DFT results

Na2TlBiBr6 (R3) was studied in HSE06, where its calculated VBM–CBM gap equals 3.7 eV.
Ti2Ta3W (#2) was studied in r2SCAN, where its elastic constant C11 equals 268 GPa, its elastic constant C12 equals 135 GPa, its elastic constant C13 equals 139 GPa, its elastic constant C22 equals 269 GPa, its elastic constant C23 equals 138 GPa and its elastic constant C33 equals 273 GPa.
KSrUBr6 (P-31c) was studied in r2SCAN+U, where its conduction-band density-of-states effective mass equals 8.9 m_e, its electron effective density of states (Nc) at 300 K equals 6.6e+20 cm^-3, its ΔE to next CB (same spin) equals 0.00 eV, its absolute energy difference between the majority- and minority-spin conduction band edges equals 0.40 eV, its hole DOS effective mass equals 33 m_e and its N_V (300 K) equals 4.8e+21 cm^-3.
Within r2SCAN, AsSO5 (P-1) is found to have a shear modulus of elasticity of 28.7 GPa, an E of 73.6 GPa, a lateral contraction ratio ν of 0.28, a crystallographic density D_x of 3.63 g/cc, a bulk modulus −V(∂P/∂V) of 46.4 GPa and a universal anisotropy of 5.7.